Simulation summary

[rev-vdW-DF2] trigonal Zr2N (P-3m1): calculated energy gap = 0.0 eV
[HSE06] monoclinic Zn2HfO4 (C2/m), +1% biaxial (010) strain at constant perpendicular cell length: calculated energy gap = 4.5 eV
[r2SCAN] tetragonal Ru3Ga (I4/mmm): density ρ = 11.34 g/cm³, mean nearest-neighbour (NN) spacing = 2.625 Å, lattice parameter a = 3.712 Å, lattice parameter c = 7.928 Å, mean bond length between the Ru site and its 12 nearest neighbours = 2.685 Å
[HSE06] monoclinic Cd3ZnS3Te (Pm), +0.5% (010) biaxial strain: calculated energy gap = 1.6 eV
[evGW@r2SCAN] delafossite CuInO2 (R-3m), +1% uniaxial strain along [0001]: calculated E_g^dir = 2.780 eV
[PBEsol] rhombohedral LaAgIn2 (R3m), constrained to the SrAgIn2 lattice: (ρλ)_ab = 16.72 10⁻¹⁶ Ω m², ρλ product along [001] = 23.59 10⁻¹⁶ Ω m²
[HSE06] Hf2Zr3In (P4/mmm): calculated energy gap = 0.0 eV
[PET-OMat-S (machine-learned potential)] tetragonal CaPd2P4 (I4/mmm): mean atomic volume = 19 Å3/atom
[PBEsol] orthorhombic Ta2Ti2Ir3Rh (Fmmm): Debye characteristic temperature from elastic data = 318.4 K
[HSE06] sperrylite (platinum diarsenide): calculated energy gap = 0.7 eV; vs experiment: band gap = 0.8 eV (polycrystal, thermal gap, approximate, sintered sample, from 700-1000 K data, resistivity vs temperature)
[HSE12s] LaY2Cu (P4mm): calculated energy gap = 0.0 eV
[r2SCAN] orthorhombic Cu2GeS2Te (Imm2), uniaxial ε_[010] = +2%, ε_⊥ = 0 (remark: without LO-TO splitting): ω_max(Γ) = 351 cm⁻¹